Simulation summary

DFT (PBEsol) gives TiHf₈ (P6/mmm) a theoretical VBM–CBM gap of 0.0 eV.